{"formula": "ScRuNiZn", "sg": "F-43m", "case": "(110) surface, 6.4 Å film", "xc": "DFT-PBEsol", "E_vac − EF [eV]": 4.25}
{"formula": "ScZr2Rh4Zn", "sg": "R-3m, no. 166", "case": "(11-20)-oriented surface, 11.2 Å film", "xc": "DFT-r2SCAN", "E_vac − EF [eV]": 4.17}
{"formula": "TaReSi", "sg": "P-62m", "case": "(10-10) surface, 5.9 Å film", "xc": "DFT-r2SCAN", "E_vac − EF [eV]": 4.62}
{"formula": "LaBi3", "sg": "I4/mmm, no. 139", "case": "(100)-oriented surface, 9.4 Å film", "xc": "DFT-HSE06", "E_vac − EF [eV]": 3.69}
{"formula": "NbGa", "sg": "I41/amd, no. 141", "case": "(110)-oriented surface, 7.7 Å film", "xc": "r²SCAN+SOC", "E_vac − EF [eV]": 4.60}
{"formula": "MgY3N", "case": "(10-10)-cut slab, about 8 Å thick ({211} on the underlying cubic axes)", "xc": "DFT-HSE06", "remark": "doubtful: this k-mesh is coarse for a metal", "E_vac − EF [eV]": 2.81}
{"formula": "TiV2C", "sg": "Cmcm, no. 63", "case": "(010)-oriented surface, 4.3 Å film", "xc": "DFT-PBEsol", "E_vac − EF [eV]": 4.00}
{"formula": "Ta2VMo3", "sg": "P4/mmm, no. 123", "case": "(110)-oriented surface, 8.9 Å film", "xc": "r²SCAN+SOC", "E_vac − EF [eV]": 4.64}
{"formula": "Ba2Ca3Ag2", "sg": "C2/m, no. 12", "case": "(110)-oriented surface, 8.4 Å film", "xc": "DFT-PBEsol", "E_vac − EF [eV]": 2.62}
{"formula": "fluorite-type PtSn2", "sg": "Fm-3m", "case": "(311) surface, 3.9 Å film", "xc": "r²SCAN-L", "E_vac − EF [eV]": 4.19}
{"formula": "YbAuIn2", "sg": "Cmcm, no. 63", "case": "(001)-oriented surface, 3.8 Å film", "xc": "DFT-r2SCAN", "E_vac − EF [eV]": 3.95}
{"formula": "Pd2AgGa", "case": "(110)-cut slab, about 8 Å thick, with Cu for the outermost Ag", "xc": "DFT-HSE06", "E_vac − EF [eV]": 4.59}
{"formula": "Fe2CoPd3", "sg": "P4/mmm", "case": "(110) surface, 7.5 Å film", "xc": "vdW-DF-C09", "E_vac − EF [eV]": 4.55}
{"formula": "Ba2PtAuAl4", "sg": "Amm2, no. 38", "case": "(010)-oriented surface, 10.7 Å film", "xc": "DFT-PBEsol", "E_vac − EF [eV]": 3.77}
{"formula": "TiPt5", "case": "(100)-cut slab, about 10 Å thick, with Cu for the outermost Pt", "xc": "DFT-PBEsol", "E_vac − EF [eV]": 4.11}
{"formula": "cubic Pu3Ga", "case": "(111)-oriented surface, 5.1 Å film", "xc": "DFT-HSE06", "remark": "not the ground state", "E_vac − EF [eV]": 2.97}
{"formula": "ZrPdIn2", "sg": "Cmcm, no. 63", "case": "(001)-oriented surface, 13.9 Å film", "xc": "DFT-HSE06", "E_vac − EF [eV]": 4.11}
{"formula": "Ti4Fe5Ga", "sg": "P4/mmm, no. 123", "case": "(110)-oriented surface, 8.2 Å film", "xc": "DFT-PBEsol", "E_vac − EF [eV]": 4.58}
{"formula": "HfMn4P2", "sg": "P42/mnm", "case": "(001) surface, 9.0 Å film", "xc": "DFT-HSE06", "E_vac − EF [eV]": 4.05}
{"formula": "Cu2Sb2Se5", "case": "neutral Se vacancy (next to 2 Cu) in a sheet, 36-atom cell", "xc": "HISS", "E_vac − EF [eV]": 6.12}
{"formula": "BaScAu", "sg": "P4/nmm, no. 129", "case": "(101)-oriented surface, 12.1 Å film", "xc": "DFT-HSE06", "E_vac − EF [eV]": 2.97}
{"formula": "Pd8SbP2", "sg": "C2/m", "case": "(100) surface, 3.5 Å film", "xc": "DFT-HSE06", "remark": "doubtful: the k-mesh, or the interpolation on it, may be too coarse", "E_vac − EF [eV]": 4.74}
{"formula": "Nb6MoCr", "sg": "I4/mmm, no. 139", "case": "(100)-oriented surface, 4.5 Å film", "xc": "DFT-PBEsol", "E_vac − EF [eV]": 4.47}
{"formula": "VCr", "sg": "Cmmm, no. 65", "case": "(010)-oriented surface, 10.4 Å film", "xc": "DFT-r2SCAN", "E_vac − EF [eV]": 4.98}
{"formula": "MgYbGa4", "sg": "P-6m2, no. 187", "case": "(11-20)-oriented surface, 6.5 Å film", "xc": "HSE12s", "remark": "doubtful: the cells may differ in a second way, such as a distortion that only some of them made, so their differences needn't come from the stated change", "E_vac − EF [eV]": 4.09}
{"formula": "SrLa2Cu6", "sg": "P6/mmm", "case": "(10-10) surface, 6.4 Å film", "xc": "DFT-r2SCAN", "E_vac − EF [eV]": 3.26}
{"formula": "RuNi4", "sg": "Immm, no. 71", "case": "(010)-oriented surface, 3.5 Å film", "xc": "BEEF-vdW", "E_vac − EF [eV]": 5.19}
{"formula": "TiPtAu", "sg": "I4mm, no. 107", "case": "(110)-oriented surface, 11.8 Å film", "xc": "DFT (LDA)", "E_vac − EF [eV]": 4.79}
{"formula": "CeCoGeH", "sg": "P4/nmm", "case": "(101) surface, 10.4 Å film", "xc": "DFT-PBEsol", "E_vac − EF [eV]": 4.08}
{"formula": "Cu2Ge", "sg": "P4/nmm, no. 129", "case": "(001)-oriented surface, 11.9 Å film", "xc": "r²SCAN+SOC", "E_vac − EF [eV]": 4.67}
{"formula": "Cu2SnBi", "sg": "P-3m1, no. 164", "case": "(10-10)-oriented surface, 11.0 Å film", "xc": "DFT-PBEsol", "E_vac − EF [eV]": 4.26}
{"formula": "Nb6CP2", "sg": "C2/m, no. 12", "case": "(110)-oriented surface, 6.3 Å film", "xc": "DFT-r2SCAN", "E_vac − EF [eV]": 3.68}